First-principles data

Task: estimate the ωB97X-D3(BJ) result for gaseous IrO2⁻ (singlet, anion of: iridium dioxide).
Answer: zero-point energy 0.138 eV

Task: estimate the r2SCAN result for interstitial hydrogen in amorphous indium tin zinc oxide (In:Sn:Zn = 3:1:2) (charge state +1, hydroxyl group, bonds O–Zn 1.95 Å, O–In 2.11 Å, O–Sn 2.60 Å, nearest H···O contact 1.87 Å) (remark: a learned potential made the glass; this method's wavenumbers just missed their lab check).
Answer: harmonic O-H stretch wavenumber 3442 cm-1, O-H bond length 0.978 Å and Bader charge of H 0.61 e

Task: estimate the ωB97M-V//r2SCAN+rVV10 result for the reaction Ru(tmm)(CO)3 → Ru(tmm)(CO)2* + CO (Ru(tmm)(CO)3 = tricarbonyl(trimethylenemethane)ruthenium) at a full inhibitor layer of 3-hexyne (bound by hexyne + H* → C6H11*; 2.5 per nm²) on amorphous HfO2 with 6.7 OH per nm² (1.19 nm² cell) (remark: not checked against measurements; a higher saddle may lie on the way; from a constrained structure, not a true saddle; one patch of a glass that a learned potential made).
Answer: transition-state energy (relative to the separated reactants) 2.91 eV, activation barrier (from the adsorbed state) 3.54 eV and shift of the transition-state energy by the inhibitor (inhibited less uninhibited surface, each at its best site) 2.20 eV

Q: What does ωB97M-V/SMD//B3LYP-D4 give for the aqueous cleavage of the Si-O bond of C8H24O4Si4 (SMILES C[Si]1(C)O[Si](C)(C)O[Si:1](C)(C)[O:2][Si](C)(C)O1, between its mapped atoms) by OH⁻ (3 added explicit waters, c(etchant) = 1 mol/L, along the associative path) (remark: this method missed its lab check)?
A: The electronic energy of the reactant complex relative to the separated reactants is -43.1 kJ/mol, the electronic energy of the first transition state relative to the separated reactants (Si-O forms) is 2.4 kJ/mol, the electronic energy of the intermediate relative to the separated reactants (adduct) is -16.7 kJ/mol, the electronic energy of the second transition state relative to the separated reactants (Si-O breaks) is 3.5 kJ/mol and the electronic energy of the product complex relative to the separated reactants is -57.9 kJ/mol.

Task: estimate the r2SCAN result for the hop of a single Sb impurity into an adjacent Au vacancy in gold (Au) [No. 225] (jump vector (0, 0.5, 0.5) in fractional coordinates, jump length 2.92 Å) (remark: not checked against measurements).
Answer: energy barrier 0.47 eV

Task: estimate the HISS result for the Vac_Ga–Vac_N center in α-gallium mononitride (μ_tot(q = -1) = 1 μB, μ_tot(q = -2) = 0 μB) (remark: such values missed their lab check).
Answer: vertical emission energy if radiative (electron capture at charge -1) 1.06 eV, vertical photoionization energy (electron release from charge -2) 2.50 eV, vertical emission energy if radiative (hole capture at charge -2) 1.56 eV and vertical photoionization energy (hole release from charge -1) 3.00 eV

Q: What does scalar-relativistic r2SCAN give for an isolated neutral O–Pt atom pair (lowest electronic state found, head-on collision, vs. center-of-mass energy) (remark: not checked against measurements)?
A: The distance of closest approach (at 300 eV) is 0.688 Å, the distance of closest approach (at 1000 eV) is 0.4897 Å and the distance of closest approach (at 3000 eV) is 0.3316 Å.

Task: estimate the harmonic transition-state theory on optB88-vdW//rev-vdW-DF2 result for the surface reaction SiCl3N(C(CH3)(NCH3))(CH3)(ads) → Me-amd(ads) + SiCl3(ads) on RhSi(011) (MnP structure, Si termination, b < a < c) (Me-amd: N,N'-dimethylacetamidinate) (remark: the same calculation in rev-vdW-DF2 missed its lab check on barriers; a lower, chelated state may have been missed; a lower path, on which other bonds change too, may exist; only an estimate, as no saddle converged).
Answer: log10 of the forward rate constant in s⁻¹ (200 °C) -0.3, log10 of the forward rate constant in s⁻¹ (300 °C) 2.3 and log10 of the forward rate constant in s⁻¹ (400 °C) 4.1

Task: estimate the r2SCAN+rVV10 result for rock salt Zn0.67Mg0.33O with uncompensated vacancies on 6.25% of the O sites (no applied stress, one SQS realization with cell contents Zn32Mg16O45) (remark: not checked against measurements).
Answer: lattice constant a 4.224 Å

Task: estimate the transition-state theory on RPBE//r2SCAN+rVV10 result for the etch step (*O)2SiF2 + CF2(g) → (*O)SiF2-CF2-*O (CF2 inserting into the Si-O back bond) on OH-terminated α-quartz SiO2(0001) (geminal silanols, 9.7 OH/nm²) (in-plane cell area of 1.44 nm²) (remark: r2SCAN+rVV10 missed its lab check on barriers; a higher saddle may lie on the way).
Answer: log10 of the rate of crossing the barrier in s⁻¹ (from the gas at 1 Torr, per free site, 25 °C) -27.1, log10 of the rate of crossing the barrier in s⁻¹ (from the gas at 1 Torr, per free site, 250 °C) -15.4 and log10 of the rate of crossing the barrier in s⁻¹ (from the gas at 1 Torr, per free site, 600 °C) -9.0

Q: What does rev-vdW-DF2 give for decomposition of adsorbed CH3C(CH2)CHC(CH2)(CH3)O to adsorbed CH3C(CH)CH2 and adsorbed CH3C(CH2)O on the Ru(10-15) surface (remark: this method missed its lab check)?
A: The activation barrier from the adsorbed reactant is 0.71 eV.

Q: What does RPBE//rev-vdW-DF2 give for the reaction Mo((CH3)3CN)Cl* → Mo((CH3)3CN)* + Cl* on Mo(110) (remark: this method puts whole depositions too far uphill; a bond is so stretched that an adsorbate may be little more than its pieces; a ligand is bound by another atom than usual)?
A: The reaction energy (each species adsorbed separately) is -0.24 eV.

Task: estimate the HSE06 result for a dangling bond on an N atom bonded to three Ga, near SiO2/polar-GaN interfaces (0.8 Å into the GaN from interface 2, the N face, (000-1), of GaN against SiO2, total charge 0, reaction: N• + H2 → N-H + H) (remark: one path at one site in one model; a higher saddle may be missing; not checked against measurements).
Answer: forward barrier 0.65 eV and reverse barrier 1.12 eV

Q: What does r2SCAN+rVV10 give for wurtzite AlN with B on 12.5% of the cation sites and Y on 12.5% of the cation sites (stress-free, one quasi-random Al36B6Y6N48 cell, single domain) (remark: not checked against measurements)?
A: The piezoelectric constant e33 is 1.63 C/m², the piezoelectric constant e31 is -0.63 C/m², the piezoelectric constant e15 is -0.44 C/m² and the piezoelectric constant e31,f of a clamped film is -1.34 C/m².

Task: estimate the HSE06 result for interstitial H near the interface of nitrided SiO2 on 4H-SiC(11-20) (host a-SiO2, depth from interface 2: 3.8 Å, bonded neighbors: 1 N at q = +1, 1 Si at q = -1) (remark: one site in one model).
Answer: net spin moment (charge state -1) 0.00 μB, length of the H atom's shortest bond, to Si (charge state -1) 1.491 Å and intrinsic atomic orbital (IAO) charge of the H atom (charge state -1) -0.23 e

Q: What does r2SCAN+rVV10 give for a free-standing α-Al2O3(01-12) slab (corundum, R-3c) with 8 cation layers (1 adsorbed H2O per face per 24 Å² surface unit cell, indices based on a 4.8 × 4.8 × 13.0 Å unit cell) (remark: not checked against measurements)?
A: The spacing between cation layers 1 and 2 (counted from the surface, mean of both faces) is 1.423 Å, the spacing between cation layers 2 and 3 (counted from the surface, mean of both faces) is 2.074 Å, the spacing between cation layers 3 and 4 (counted from the surface, mean of both faces) is 1.412 Å and the spacing between cation layers 4 and 5 (counted from the surface, mean of both faces) is 2.058 Å.

Q: What does r2SCAN+rVV10 give for CF4 on 4H-SiC(0001) terminated by one OH group per surface Si atom (associative (non-dissociative) adsorption at 1.02 nm⁻²) (remark: an idealized termination)?
A: The net Bader charge on the adsorbate is -0.01 e and the vacuum level shift on adsorption is -0.02 eV.

Task: estimate the ωB97X-D3(BJ) result for gaseous Se(SiH3)2⁺ (doublet, cation of: bis(silyl)selenium).
Answer: zero-point energy 1.398 eV

Task: estimate the transition-state theory on r2SCAN+rVV10 result for benzaldehyde adsorbed on clean W(110) surface (supercell area of 1.13 nm²).
Answer: Arrhenius activation energy of molecular desorption (250 °C) 4.93 eV, log10 of the prefactor of molecular desorption in s⁻¹ (250 °C) 20.0, log10 of the rate constant of molecular desorption in s⁻¹ (150 °C) -38.7, log10 of the rate constant of molecular desorption in s⁻¹ (250 °C) -27.5, log10 of the rate constant of molecular desorption in s⁻¹ (350 °C) -19.9 and log10 of the rate constant of molecular desorption in s⁻¹ (450 °C) -14.4

Task: estimate the binary-encounter-Bethe (BEB) theory on Hartree-Fock orbitals with an ωB97M-V threshold result for gaseous Co(acac)2 (name: bis(acetylacetonato)cobalt) (remark: not checked against measurements; its ionization threshold is unsure; Hartree-Fock's electronic state may differ from DFT's).
Answer: total electron-impact ionization cross section at 70 eV 29.2 Å², total electron-impact ionization cross section at 100 eV 29.4 Å², total electron-impact ionization cross section at 200 eV 24.8 Å², total electron-impact ionization cross section at 500 eV 15.3 Å² and total electron-impact ionization cross section at 1000 eV 9.51 Å²

Q: What does r2SCAN give for an O atom (bonded to 1 In, 2 Ga and 2 Zn; 3.98 Å from the defect) at interstitial H (charge +1; as a hydroxyl; nearest metals Ga at 2.3 Å, Zn at 2.6 Å, In at 2.8 Å, In at 2.9 Å and In at 3.0 Å) in amorphous InGaZnO4 (remark: not checked against measurements; a learned potential made the glass; includes a lasting rearrangement of the glass; without the cell's charged background, about 0.2 eV higher per unit of positive charge; with the core hole its sign may differ)?
A: The initial-state O 1s binding-energy shift (relative to its element's mean in the defect-free film) is -0.42 eV and the initial-state O 1s binding-energy shift (relative to the same atom without the defect) is -0.33 eV.

Task: estimate the r2SCAN+rVV10 result for a Pbcn TiO2 (001) slab model (α-PbO2 prototype, 3 cation layers, no substrate) (indices in the a, b, c = 4.5, 5.5, 4.9 Å setting, adsorbate-free) (remark: not checked against measurements).
Answer: mean cation Bader charge in cation layer 1 (counted from the surface, mean of both faces) 2.29 e and mean cation Bader charge in cation layer 2 (counted from the surface, mean of both faces) 2.35 e

Task: estimate the scalar-relativistic PBE0 result for an isolated pair of neutral H and Al atoms (lowest electronic state found, head-on collision, by centre-of-mass energy) (remark: not checked against measurements).
Answer: distance of closest approach (at 1 eV) 1.085 Å, distance of closest approach (at 3 eV) 1.005 Å, distance of closest approach (at 10 eV) 0.840 Å, distance of closest approach (at 30 eV) 0.622 Å, distance of closest approach (at 100 eV) 0.364 Å and distance of closest approach (at 300 eV) 0.212 Å

Q: What does PBE0-D3(BJ)//ωB97X-D3(BJ) give for the gas-phase ligand exchange In(CH3)3 + SiH3N(CH3)2 → In(N(CH3)2)(CH3)2 + SiH3CH3 (remark: not checked against measurements)?
A: The activation enthalpy at 298 K (from separated reactants, singlet path) is 54.9 kJ/mol.